First-principles data

Formula; Case; Method; Remark; Al–O distance (attacked atom to leaving atom) [Å]; Al···H separation of the attacked centre and the guest molecule's attacking atom [Å]; Distance between the attacking H of the molecule and the transferred H [Å]; O···H distance (leaving atom to transferred atom) [Å]
vitreous Zr2Al2O7; reaction Al-O + H2 → Al-H + H-O of one molecule with one Al-O bond, at a typical 1.73 Å Al–O bond (attacked Al with CN = 4 to O, leaving O bound to 2 Al + 1 Zr, angles 117° and 130° to the bond), initial state with the molecule next to it; r2SCAN+rVV10; "a learned potential made the glass; other bonds change too"; 1.74; 2.38; 0.74; 2.11